TiSn₂S₆ [R-3], two-dimensional (2D) nanosheet, 1 layer | rev-vdW-DF2 | heat of formation -0.68 eV/atom
La₃Y₂Au₃, (001) thin film, about 11 Å thick (on the ordered crystal's own axes), with Sc for the outermost Y | r²SCAN | work function 2.99 eV
LiMnO₂ (lithium manganese dioxide) [Fddd], Zn replacing Li (Zn_Li), 1 in 8 | r2SCAN+rVV10 | ΔE_sub 2.37 eV
(001) ScFe₄Si₂ surface [P4₂/mnm], 3.7 Å film | HISS (remark: doubtful: it includes the strain energy of another functional's geometry) | E_surf 1.44 J/m2
(100) ScZr₂Ni₂ surface [P4/mbm], 14.5 Å film | HSE12s | work function 3.81 eV
YRh4B4 [P42/nmc], Ag substituting for Rh, 12.5% Ag | HSE | electronic DOS in a window of about ±0.4 eV centered on the Fermi energy 0.290 states/eV per atom
Cs6AlSb3 [P21/m] | BEEF-vdW (remark: doubtful: it includes the strain energy of another functional's geometry) | heat of formation -0.43 eV/atom
CuAgPbTe₃ [P1] | GGA-PBEsol | volumetric mass density 6.778 g/cm³ | mean distance to the closest neighbouring atom 2.628 Å | average distance d_avg from Cu to the 4 nearest atoms 2.536 Å | average distance d_avg from Ag to the 4 nearest atoms 2.730 Å
Mg4Pt2GaSi [P-6m2], (11-20) surface, 6.5 Å film | r2SCAN+SOC | work function 4.11 eV
(100) Hf₄ZrC₂N₃ surface [C2/m], 18.6 Å film | GGA-PBEsol | E_surf 3.12 J/m2
Hf3GaC [Cmcm], neutral C vacancy, 30-atom cell | r²SCAN | mean outward relaxation of the nearest neighbours around the defect 0.039 Å | largest host-atom relaxation distance 0.057 Å
PtNi₂Si₃ [R3m], Sn replacing Si (Sn_Si) (site 1 of 3), 1 in 12 | GGA-PBEsol | ΔE_sub 0.46 eV